Calculated properties

BP (P6_3/mmc, hexagonal)
functional: rVV10
remark: doubtful: the gap is so narrow that the bands may be crossed or inverted
computed energy gap: 0.09 eV
experiment: BP (zinc blende, F-43m): band gap = 2.0 eV

As2MgSi (R-3m, rhombohedral), +2% biaxial strain in the (0001) plane
functional: PBEsol
remark: without LO-TO splitting
highest-frequency Γ mode without LO–TO splitting: 272 cm-1

AgIn3Ni (P3m1, trigonal)
functional: PET-MAD-S 1.6 (machine-learned potential)
volume: 19.8 Å3/atom

BePb4S4Se (Cm, monoclinic)
functional: PBEsol
volume: 25.1 Å3/atom

4H-CSi, -3% biaxial strain in the (0001) plane
functional: PBE
harmonic mean of the directional hole effective masses: 0.739 mₑ
elastic strain energy: 36.84 meV per atom
average in-plane stress (tensile positive): -19.75 GPa
experiment: unstrained CSi (4H, P63mc): hole mass = 1 m_e (density-of-states)

Co2MoNb (P4mm, tetragonal)
functional: PBEsol
in-plane ρ0 × λ (⊥ c): 5.789 10⁻¹⁶ Ω m²
bulk resistivity × MFP, c direction: 9.110 10⁻¹⁶ Ω m²

AsB2InSb2 (P3m1, trigonal), at 6 GPa
functional: r2SCAN
lattice parameter a: 3.799 Å
c lattice constant: 9.626 Å
ρ_calc: 6.279 g/cm3
average distance from each atom to its closest neighbor: 2.229 Å
average nearest-neighbor distance at the 4-coordinate B site: 2.264 Å

Ga4AlPAs4 (R3m), +1% biaxial strain in the (0001) plane
functional: SevenNet-0+D3(BJ) (machine-learned potential)
volume: 22.6 Å3/atom

hexagonal close-packed La, -1.2% uniaxial strain along [11-20]
functional: LDA
electronic DOS in a window of about ±0.2 eV centered on the Fermi energy: 1.662 states/eV per atom
mean Fermi speed: 4.018 10⁵ m/s
elastic strain energy: 0.303 meV per atom
uniaxial tensile stress (negative in compression): -0.442 GPa

ZrHfGe2Si2 (C2)
functional: PBE
E_f: -0.50 eV per atom

ordered Zr1.5Ti0.5N (Amm2, orthorhombic)
functional: PW91
electronic DOS in a window of about ±0.4 eV centered on the Fermi energy: 0.538 states/eV per atom

chalcopyrite MgN2Si
functional: PET-MAD-S 1.6 (machine-learned potential)
volume: 10.6 Å3/atom

CaHfO6PbSn (F-43m, cubic)
functional: PBEsol
volume: 13.4 Å3/atom

Janus SSeSn
functional: rVV10
volume: 25.3 Å3/atom

CCrNTi (R3m, rhombohedral), -2% biaxial strain in the (0001) plane
functional: PBEsol
remark: not the ground state
strain perpendicular to the (0001) plane: 1.162 %

B2 RhAl (Pm-3m)
functional: PBEsol
electronic DOS in a window of about ±0.2 eV centered on the Fermi energy: 0.259 states/eV per atom
modulus of rigidity (Hill average): 100.4 GPa
Young's modulus (Voigt–Reuss–Hill average): 260.3 GPa
single-crystal elastic constant C11: 315.4 GPa
single-crystal elastic constant C12: 162.3 GPa
single-crystal elastic constant C44: 120.3 GPa